Computed values

When an O vacancy with added NH near the interface of SiO2 on Si(001) (model 2) (0.8 Å into the Si from interface 1) is calculated with DFT-HSE06 (remark: one site in one model; not checked against measurements), the binding energy (positive if bound) relative to a free NH radical (charge 0 before and after) is 4.89 eV, the binding energy (positive if bound) relative to a free NH radical (Fermi level at the VBM of Si) is 4.89 eV, the binding energy (positive if bound) relative to a free NH radical (Fermi level at mid-gap of Si) is 4.89 eV and the binding energy (positive if bound) relative to a free NH radical (Fermi level at the CBM of Si) is 4.89 eV.